DFT results

bare C54-TiSi2(001), surface Ti atom (bonded to 7 Si, and to Cl of the adsorbate; 0.1 Å above the adsorbate-free surface's top heavy atom) beside reacted AlMeCl2 (inserted into a surface bond), coverage 0.64 per nm² / r2SCAN ΔSCF on r2SCAN+rVV10 geometries (remark: its lab check passed, but had no case like this; the thin slab distorts; the surface is metastable, as it has a lower form; other products may be lower) / core-level Ti 2p3/2 binding-energy shift (relative to the substrate's own line): 0.67 eV / initial-state part of the Ti 2p3/2 shift (relative to the substrate's own line): 1.03 eV / final-state (screening) part of the Ti 2p3/2 shift (relative to the substrate's own line): -0.36 eV
clean TiN(100), surface Ti atom (bonded to 5 N, and to Cl of the adsorbate; level with the adsorbate-free surface's top heavy atom; one of 3 alike) beside reacted GaCl3 (split into ClGa (on Ti) and 2 × Cl (on Ti)), coverage 0.86 per nm² / PBEsol ΔSCF on r2SCAN+rVV10 geometries (remark: its lab check passed, but had no case like this; other products may be lower) / core-level Ti 2p3/2 binding-energy shift (relative to the substrate's own line): 0.33 eV